Computed values

amorphous In-Zn-O with In:Zn = 1:1, Zn atom (bonded to 4 O at 1.93 to 2.08 Å), quenched structure 2, no defects by r2SCAN with semicore states (remark: such values missed their lab check; a learned potential made the glass) => quadrupole coupling C_Q of ⁶⁷Zn -16.4 MHz
reduced-density amorphous InGaZnO₄ (ρ = 5.53 g cm⁻³), Zn atom (bonded to 3 O; to 4 O without the defect; 1.80 Å from the defect) at an O vacancy (charge +2; the missing O was bonded to 1 In, 1 Ga and 1 Zn; nearest metals Ga at 1.8 Å, Zn at 1.8 Å, In at 2.2 Å, Zn at 2.8 Å and Zn at 3.3 Å) by r²SCAN (remark: such values missed their lab check; a learned potential made the glass) => quadrupole coupling C_Q of ⁶⁷Zn 55.6 MHz, field-gradient asymmetry η 0.18
amorphous In-Ga-Zn-O (In:Ga:Zn = 4:2:3), Zn atom (bonded to 4 O at 1.89 to 2.09 Å), quenched structure 1, no defects by HSE06 on r2SCAN geometries (remark: such values missed their lab check; a learned potential made the glass) => quadrupole coupling C_Q of ⁶⁷Zn -27.0 MHz
amorphous Ga-Zn-O with Ga:Zn = 1:1, Zn atom (bonded to 4 O; to 5 O without the defect; 2.90 Å from the defect) at an O vacancy holding two H (charge +2; as one H on metal and a hydroxyl; the missing O was bonded to 2 Ga and 2 Zn; nearest metals Ga at 1.8 Å, Zn at 2.6 Å, Zn at 2.9 Å, Ga at 3.0 Å and Zn at 3.1 Å) by LAK on r2SCAN geometries (remark: such values missed their lab check; a learned potential made the glass; the sign means little, as η is near 1) => quadrupole coupling C_Q of ⁶⁷Zn -15.3 MHz
amorphous In-Zn-O with In:Zn = 1:3, Zn atom (bonded to 4 O; to 5 O without the defect; 3.30 Å from the defect) at interstitial H (charge -1; as a hydroxyl; nearest metals Zn at 2.4 Å, Zn at 2.5 Å, Zn at 2.6 Å, Zn at 2.6 Å and Zn at 2.7 Å) by LAK on r2SCAN geometries (remark: such values missed their lab check; a learned potential made the glass; it may ionize in a larger cell; metals trap two of the electrons, and in HSE06 such forms are almost never as stable as charge +1; the sign means little, as η is near 1) => quadrupole coupling C_Q of ⁶⁷Zn 10.9 MHz
amorphous In-Ga-Zn-O (In:Ga:Zn = 3:1:2), Zn atom (bonded to 4 O; 3.64 Å from the defect) at an O vacancy (charge +2; the missing O was bonded to 1 In, 1 Ga and 2 Zn; nearest metals Zn at 2.3 Å, In at 2.7 Å, Zn at 2.7 Å, Ga at 2.9 Å and Ga at 3.3 Å) by LAK on r2SCAN geometries (remark: such values missed their lab check; a learned potential made the glass) => quadrupole coupling C_Q of ⁶⁷Zn -18.7 MHz
amorphous In-Ga-Zn-O (In:Ga:Zn = 1:3:2), Zn atom (bonded to 4 O; 3.77 Å from the defect) (the lower in coupling of 2 such) at an O vacancy holding two H (charge 0; as two H on metals; the missing O was bonded to 2 Ga and 1 Zn; nearest metals Ga at 1.7 Å, Zn at 2.0 Å, Ga at 2.0 Å, Ga at 3.1 Å and In at 3.4 Å) by r²SCAN (remark: such values missed their lab check; a learned potential made the glass; the sign means little, as η is near 1) => quadrupole coupling C_Q of ⁶⁷Zn 17.1 MHz, field-gradient asymmetry η 0.91
amorphous In-Ga-Zn-O (In:Ga:Zn = 1:3:6), Zn atom (bonded to 4 O and 1 H; to 5 O without the defect; 2.07 Å from the defect) at an O vacancy holding one H (charge +1; as H on metal; the missing O was bonded to 1 Ga and 3 Zn; nearest metals Ga at 1.7 Å, Zn at 2.1 Å, Zn at 2.4 Å, Zn at 2.8 Å and Zn at 3.3 Å) by HSE06 on r2SCAN geometries (remark: such values missed their lab check; a learned potential made the glass) => quadrupole coupling C_Q of ⁶⁷Zn 29.0 MHz
amorphous In-Ga-Zn-O (In:Ga:Zn = 5:1:3), Zn atom (bonded to 4 O; 3.14 Å from the defect) at interstitial H (charge -1; as a hydroxyl; nearest metals Ga at 2.4 Å, Ga at 2.5 Å, In at 2.6 Å, Zn at 3.0 Å and In at 3.1 Å) by HSE06 on r2SCAN geometries (remark: such values missed their lab check; a learned potential made the glass; it may ionize in a larger cell; metals trap two of the electrons, and in HSE06 such forms are almost never as stable as charge +1; includes a lasting rearrangement of the glass) => quadrupole coupling C_Q of ⁶⁷Zn 11.8 MHz
amorphous In-Ga-Zn-O (In:Ga:Zn = 4:1:1), Zn atom (bonded to 4 O and 1 H; to 5 O without the defect; 2.19 Å from the defect) at an O vacancy holding one H (charge +1; as H on metal; the missing O was bonded to 2 In, 1 Ga and 1 Zn; nearest metals Ga at 2.0 Å, Zn at 2.2 Å, In at 2.4 Å, In at 2.6 Å and In at 2.8 Å) by HSE06 on r2SCAN geometries (remark: such values missed their lab check; a learned potential made the glass; the sign means little, as η is near 1) => quadrupole coupling C_Q of ⁶⁷Zn -21.3 MHz
amorphous In-Zn-O with In:Zn = 1:2, Zn atom (bonded to 4 O; to 5 O without the defect; 3.96 Å from the defect) at an O vacancy holding one H (charge +1; as H on metal; the missing O was bonded to 1 In and 3 Zn; nearest metals Zn at 1.6 Å, Zn at 2.3 Å, In at 2.3 Å, Zn at 2.9 Å and Zn at 3.6 Å) by r²SCAN (remark: such values missed their lab check; a learned potential made the glass; includes a lasting rearrangement of the glass) => quadrupole coupling C_Q of ⁶⁷Zn 16.6 MHz, field-gradient asymmetry η 0.65
amorphous In-Ga-Zn-O (In:Ga:Zn = 5:1:6), Zn atom (bonded to 4 O at 1.94 to 2.07 Å), quenched structure 3, no defects by r2SCAN with semicore states (remark: such values missed their lab check; a learned potential made the glass) => quadrupole coupling C_Q of ⁶⁷Zn 15.7 MHz